Task: estimate the PBEsol on HSE06 geometries result for a nitrogen–titanium defect pair (N(C)–Ti(Si)) in 4H-silicon carbide [P6_3mc] (4H polytype, charge 0, spin 1/2, on the hexagonal site of C and the quasi-cubic site of Si, about Cs symmetry, nucleus: Ti with 3 C at 2.01 to 2.13 Å and 1 N at 2.11 Å, part of the defect and with the most spin) (remark: transition-metal guests' couplings missed their lab check; the orbital term is left out, and may be large).
Answer: dipolar hyperfine constant T for ⁴⁷Ti (A∥ = a_iso + 2T) 9.29 MHz

Task: estimate the harmonic transition-state theory on rev-vdW-DF2 result for the elementary step HCN* → CN* + H* on the Si-terminated (110) surface of Mo3Si at a preadsorbed Si coverage of 17.7 nm⁻² (slab area 1.35 × 10⁻¹⁴ cm² per cell) (remark: this method missed its lab check on clean surfaces' barriers; the surface itself rearranges; the layer rearranges into a lower form than its reference; the search may have missed a lower arrangement of the layer; the saddle is mainly another motion than the bond's breaking).
Answer: log10 of the site-normalized backward rate constant in s⁻¹ at unit coverages, 300 °C 5.7

Task: estimate the r2SCAN meta-GGA result for near-interfacial V_O defect with one N atom added, a-Al2O3 on a-InGaZnO4 (5.1 angstroms inside the Al2O3 (amorphous) from interface 2) (remark: one site in one model; one charge is only metastable; the defect moves or rebonds away from this site; a nearby site is lower; a lower state of another sort isn't counted; includes a wider rearrangement of the stack; an unsure charge correction; the same calculation in HSE06 missed its lab check).
Answer: Fermi level above the amorphous InGaZnO4 VBM at which charge states +4 and +3 have equal formation energy 2.12 eV

Task: estimate the BEEF-vdW on rescaled rev-vdW-DF2 geometries result for P in place of one Si atom 3.4 Å below the Si/Ti-terminated TiSi(210) surface (axes b < c < a) (remark: the same calculation in rev-vdW-DF2 missed its lab check on pure metals).
Answer: energy change on replacing one silicon atom with phosphorus drawn from gaseous PH3 less 3/2 H2, the removed atom going to solid silicon -0.70 eV and energy of segregation from the corresponding site 5.0 Å deep to this site (negative if favorable) -0.07 eV

Q: What does r2SCAN+rVV10 give for the band of the C-O stretch of CO bonded to W (the higher in wavenumber of 2 such; one mode per cell) at the reacting site after the step W(CO)5* → W(CO)4* + CO* (earlier: W(CO)6 dissociates at its bond to CO) on pristine Ru(0001) slab (computational cell 1.0 nm² in area) (remark: not checked against measurements; the product may have lower forms)?
A: The per-cell infrared absorption intensity for light polarized normal to the surface is 660 km/mol.

Q: What does DD-RSH-CAM give for a platinum-on-aluminum substitution in alpha-alumina [R-3c] (remark: a further charge may be stable)?
A: The minimum stable charge q_min is -5 e.

Q: What does r2SCAN meta-GGA give for diffusion of the substitutional W–Ni-vacancy pair along the Σ3 (112)[1-10] STGB of CsCl-type NiAl (remark: not checked against measurements)?
A: The defect segregation energy with respect to bulk NiAl (negative = bound) is -0.51 eV.

Q: What does ωB97M(2) with measured sublimation enthalpies and rev-vdW-DF2's formation energy of the solid give for the overall reaction TiBr4(g) + 6 SiH2I2(g) = TiSi2(s) + 4 SiBrI3(g) + 6 H2(g) (remark: the same calculation in ωB97M-V missed its lab check)?
A: The heat of reaction at 298 K (ΔH) is -0.56 eV.